Computed values

When a Na_{i} center in c-BN (defects of charge +1 at 1 × 10²⁰ cm⁻³, no scattering by free electrons or holes) is calculated with HSE06 (partly with r2SCAN force constants) + T-matrix and Boltzmann transport (remark: the same calculation in r2SCAN missed its lab check on dopants that give free carriers; the defect's scattering is probably a little low), the lattice thermal conductivity at 200 K is 655 W/(m K), the lattice thermal conductivity at 400 K is 271 W/(m K) and the lattice thermal conductivity at 600 K is 222 W/(m K).

We ran HSE06 (partly with r2SCAN force constants) + T-matrix and Boltzmann transport on a Zn_{C} center in 3C-SiC (F-43m) (1E20 defects/cm3 of charge +4, Zn shifted off its lattice site (interstitial-like, adjacent vacancy), phonon scattering by carriers not included) (remark: the same calculation in r2SCAN missed its lab check on dopants that give free carriers; the defect's scattering is probably a little low; may not be converged in the phonon mesh; from a small supercell, whose images affect the defect strongly) and found that its lattice thermal conductivity at 200 K is 225 W/(m K), its lattice thermal conductivity at 400 K is 141 W/(m K) and its lattice thermal conductivity at 600 K is 107 W/(m K).

We ran HSE06 (partly with r2SCAN force constants) + T-matrix and Boltzmann transport on a Mn_{Al} center in alpha-Al2O3 (1 × 10^20 defects per cm^3, each with charge -1 and 5 unpaired electrons, no scattering by free carriers, mean over crystal directions) (remark: the same calculation in r2SCAN missed its lab check on dopants that give free carriers; the defect's scattering is probably a little low; leaves out scattering by the defect's spin or reorientation) and found that its lattice thermal conductivity at 200 K is 53.2 W/(m K), its lattice thermal conductivity at 400 K is 22.3 W/(m K) and its lattice thermal conductivity at 600 K is 14.9 W/(m K).

When a B_{Al} center in zincblende AlP (F-43m) (uncharged defects, concentration 1×10^20 cm^-3) is calculated with PBEsol (partly with r2SCAN force constants) + T-matrix and Boltzmann transport (remark: the same calculation in r2SCAN missed its lab check), the lattice thermal conductivity at 200 K is 91.7 W/(m K), the lattice thermal conductivity at 400 K is 43.5 W/(m K) and the lattice thermal conductivity at 600 K is 28.5 W/(m K).

We ran HSE06 (partly with r2SCAN force constants) + T-matrix and Boltzmann transport on a P_{i} center in cubic BAs (F-43m) (defects of charge -1 at 1 × 10²⁰ cm⁻³, no scattering by free electrons or holes) (remark: the same calculation in r2SCAN missed its lab check on dopants that give free carriers; from a small supercell, whose images affect the defect strongly) and found that its lattice thermal conductivity at 200 K is 198 W/(m K), its lattice thermal conductivity at 400 K is 112 W/(m K) and its lattice thermal conductivity at 600 K is 87.8 W/(m K).

When a Fe_{In} center in zincblende InP (F-43m) (q = -1, S = 4/2, without phonon–carrier scattering, n_def = 1×10²⁰ cm⁻³) is calculated with r2SCAN + T-matrix and Boltzmann transport (remark: this method missed its lab check on dopants that give free carriers; the defect's scattering is probably a little low; leaves out scattering by the defect's spin or reorientation), the lattice thermal conductivity at 200 K is 50.5 W/(m K), the lattice thermal conductivity at 400 K is 27.2 W/(m K) and the lattice thermal conductivity at 600 K is 17.7 W/(m K).

We ran PBEsol (partly with r2SCAN force constants) + T-matrix and Boltzmann transport on a Ca_{Ga} center in hexagonal GaN (direction-averaged, q = -1, n_def = 1e20 cm⁻³, carrier-phonon scattering not included) (remark: the same calculation in r2SCAN missed its lab check on dopants that give free carriers; the defect's scattering is probably a little low) and found that its lattice thermal conductivity at 200 K is 182 W/(m K), its lattice thermal conductivity at 400 K is 101 W/(m K) and its lattice thermal conductivity at 600 K is 70.8 W/(m K).

We ran PBEsol (partly with r2SCAN force constants) + T-matrix and Boltzmann transport on a Ge_{Ga} center in β-Ga2O3 (C2/m) (Ga tetrahedral site, q = +1, defect density 1e20 cm⁻³, without phonon–carrier scattering, orientation-averaged) (remark: the same calculation in r2SCAN missed its lab check on dopants that give free carriers; the defect's scattering is probably a little low) and found that its lattice thermal conductivity at 200 K is 27.5 W/(m K), its lattice thermal conductivity at 400 K is 11.9 W/(m K) and its lattice thermal conductivity at 600 K is 7.73 W/(m K).